First-principles data

tetragonal rubidium gallium hafnium oxide RbGaHf$_2$O$_6$ (space group P4/mmm) / WC / calculated electronic band gap 1.69 eV
monoclinic ordered SnS$_{1.5}$Se$_{0.5}$ (space group C2/m), +2% biaxial strain in the (001) plane, other dimensions held / r2SCAN+D3(BJ) / mean NN distance 2.594 Å / shortest Sn–X distance (X in the first shell) 2.555 Å / first-shell Sn bond distance (max.) 2.702 Å
cubic lithium zirconium rhodium silicide LiZrRhSi (space group F$\bar{4}$3m) / r2SCAN-L / electron band mass 0.88 m_0
monoclinic C$_6$FI$_2$N$_3$O$_6$ (space group C2) / r2SCAN+D3(BJ) / calculated electronic band gap 2.15 eV